Formula  Space group  Functional  Result
Lu₃N₁₂SrZr₈  P2/m  r²SCAN  density 8.23 g/cc; energy above the lowest-energy combination of other phases 27 meV/atom; cohesive energy 6.81 eV/atom; DOS at EF 0.23 per eV per atom
F₂Ga₂Mg₆O₁₈Sb₂Zn₅  I4̄  r²SCAN  density 5.13 g/cc; energy above the lowest-energy combination of other phases 26 meV/atom; cohesive energy 4.59 eV/atom